First-principles data

| Formula | Functional | Result |
|---|---|---|
| defect complex of a threefold-coordinated vacancy with adjacent titanium and aluminum impurities in HfO2 at Δμ(O) = −0.4 eV | VASP (HSE06 single points, Freysoldt) | energy depth of the first captured electron 2.33 eV; U parameter of the defect centre 1.29 eV; binding energy 1.71 eV |
| F (CN = 4) neighboring Ge and Sr (ZrO2 host, Δμ(O) = −1.2 eV) | VASP (HSE06 single points, Freysoldt) | energy depth of the first captured electron 1.14 eV; optical ionisation energy of the first captured electron 2.70 eV |